DFT results

bare CoSi2(111) with the surface stacking sequence Si/Co/Si, inhibitor layer of (dimethylamino)trimethylsilane (bound by SiMe3(NMe2) → SiC5H14N* + H*), 1.10 nm² cell by r²SCAN+rVV10 (remark: this method missed its lab check on layers' densities and losses) => reaction energy per additional molecule on increasing the coverage from 0 to 0.9 nm⁻² -1.15 eV, reaction energy per additional molecule on increasing the coverage from 0.9 to 1.8 nm⁻² -0.96 eV, reaction energy per additional molecule on increasing the coverage from 1.8 to 2.7 nm⁻² -0.60 eV, reaction energy per additional molecule on increasing the coverage from 2.7 to 3.6 nm⁻² 0.42 eV
m-HfO2, interstitial Ru, charge +1, spin 1/2, about Ci symmetry, nucleus: Ru with 4 O at 2.06 to 2.07 Å and 2 Hf at 2.52 Å, part of the defect and with the most spin by DD-PBE0 on HSE06 geometries (remark: not checked against measurements) => quadrupolar coupling constant of ruthenium-101 194 MHz
gas-phase ligand-exchange reaction SiH(CH3)3 + Al(CH3)3 → Si(CH3)4 + AlH(CH3)2 by CCSD(T)//ωB97X-D3(BJ) (remark: not checked against measurements) => ΔH_rxn at 298 K -2.2 kJ/mol
free-standing (001) slab of polar orthorhombic (Pca21) ZrO2 with 6 cation layers, polar axis c, 1×2 cell, with 1 × (OH⁻ added on the positive face and H⁺ added on the negative face) per 53 Å² cell by r²SCAN on r²SCAN+rVV10 geometries (remark: not checked against measurements; sensitive to the arrangement of H) => vacuum level of the positively polarized surface relative to the negatively polarized surface 1.21 eV
CH3NH2(a) → CH3(a) + NH2(a), TiN(100), N/Ti termination by harmonic transition-state theory on optB88-vdW//rev-vdW-DF2 (remark: the same calculation in rev-vdW-DF2 missed its lab check on barriers) => log10 of the forward rate constant in s⁻¹ at 200 °C -5.8, log10 of the forward rate constant in s⁻¹ at 300 °C -2.4, log10 of the forward rate constant in s⁻¹ at 400 °C 0.0, log₁₀(k_−1/s⁻¹), reverse step, per site with θ = 1 for each reacting adsorbate, T = 300 °C -4.1, log10 of the reaction probability per gas-surface collision at 300 °C -10.2
pristine (110) facet of InP, reaction Al(CH3)3(g) → Al(CH3)2* + CH3* (dissociative adsorption; Al(CH3)2 goes to the P atom and CH3 to the In atom) at two bonded surface atoms (bare In and bare P), 1.47 nm² cell by RPBE//r²SCAN+rVV10 (remark: r2SCAN+rVV10 missed its lab check on barriers) => activation energy from the adsorbed state 0.19 eV, TS energy relative to isolated reactants -0.01 eV, reverse activation barrier Ea,r 0.07 eV
the gas-phase dissociative ionization e⁻ + Ni(MeCp) → Ni⁺ + MeCp + 2 e⁻ by r²SCAN-D4//ωB97X-D3(BJ) (remark: not checked against measurements) => 0 K thermochemical limit for the reaction 10.90 eV
hydrogenated amorphous silicon nitride (a-SiN:H, 20 at.% H, Si44N62H26 supercell), reaction Si-H + H2O → Si-OH + H2 of one molecule with one Si-H bond, at one 1.48 Å bond picked for a low product, with the attacked Si bonded to 1 H and 3 N, and the leaving H to 1 Si, at the transition state by r²SCAN+rVV10 (remark: the glass is a bond-switching model) => atoms-in-molecules (AIM) charge on the Si undergoing attack 3.06 e, Bader charge q(H) of the leaving atom -0.52 e, QTAIM charge of the molecule's O atom -1.32 e, Bader charge on the transferred H atom 0.44 e
interstitial H in amorphous In-Zn oxide (In:Zn = 1:2), charge -1, with H bonded to Zn at 1.83 Å, In at 1.89 Å, In at 2.28 Å, and 2.41 Å from the nearest O by r2SCAN (remark: a learned potential made the glass; this method's wavenumbers just missed their lab check) => highest harmonic vibrational frequency of H 1352 cm-1, Bader charge on H -0.47 e
an isolated pair of neutral Kr and Ta atoms, lowest electronic state found, positive if the Ta end is positive by scalar-relativistic r²SCAN => μ at 0.35 Å separation -0.98 D, μ at 0.4 Å separation 1.15 D, μ at 0.45 Å separation 0.92 D, μ at 0.5 Å separation -2.61 D, μ at 0.6 Å separation -3.88 D, μ at 0.7 Å separation -3.51 D
W2CoB2 (Immm) by LAK (remark: not checked against measurements) => Fermi surface area (both spin channels included) 29.4 Å⁻², average Fermi velocity 4.36 ×10⁵ m/s, DOS at EF 0.484 states/(eV atom)
aqueous cleavage of the Si-N bond of SiH2(NH2)-NHSiH3 (a cluster model of hydrogen-rich nitride or polysilazane) by F⁻, 3 further explicit waters, etchant at 1 mol/L, associative path by ωB97M-V/SMD//B3LYP-D4 (remark: this method missed its lab check) => G(INT3, adduct) − G(separated reactants) at 25 °C 29.6 kJ/mol, relative Gibbs energy of TS4 (hydrogen transfer, 25 °C, separated reactants taken as zero) 50.6 kJ/mol, Gibbs free energy change from the separated reactants to the fourth intermediate (an adduct) at 25 °C 42.8 kJ/mol, free energy of TS5 (Si-N bond breaking) at 25 °C with respect to the separated reactants 44.1 kJ/mol, G_rel of the product complex (25 °C, reference: infinitely separated reactants) -3.3 kJ/mol
elementary step *PO → *O + *P on Rh(211) by harmonic transition-state theory on r²SCAN+rVV10//rev-vdW-DF2 (remark: the same calculation in rev-vdW-DF2 missed its lab check on barriers; the slab's lower magnetic state isn't used) => log10 of the forward rate constant in s⁻¹ at 200 °C 1.1, log10 of the forward rate constant in s⁻¹ at 300 °C 3.1, log10 of the forward rate constant in s⁻¹ at 400 °C 4.5, log₁₀(k_−1/s⁻¹), reverse step, per site with θ = 1 for each reacting adsorbate, T = 300 °C 2.8
added Li atom in a-Ga2O3, charge +1, mean over cells by r2SCAN (remark: a learned potential made the glass) => Bader net charge qB of Li at the initial site of the migration path 0.90 e, total spin moment at the initial state (IS) of the hop 0 μB, distance from Li to its nearest atom at the start of migration 1.89 Å, strain energy of the amorphous host at the initial state of the hop 0.70 eV
TiBr4···SiH3N(CH3)2 reactant complex on the gas-phase ligand-exchange pathway to Ti(N(CH3)2)Br3 + SiH3Br, singlet by ωB97X-D3(BJ) => Ti–Br distance (bond broken in the reaction) 2.37 Å, Mayer bond order of the Ti–Br bond broken in the reaction 1.07, Si–N distance (bond broken in the reaction) 1.81 Å, Mayer bond order of the Si–N bond broken in the reaction 0.82, r_Ti–N (bond formed during the reaction) 2.33 Å, Ti–N Mayer BO (bond made in the reaction) 0.37
O vacancy with added F near the HfO2/Si(001) interface, 0.3 Å into the amorphous HfO2 from interface 1, the upper (001) face of Si against HfO2 by TASK (remark: one site in one model; a metastable level in HSE06; the same calculation in HSE06 missed its lab check) => trap energy ET − EV for the 0/-1 transition, referenced to the Si valence band 0.64 eV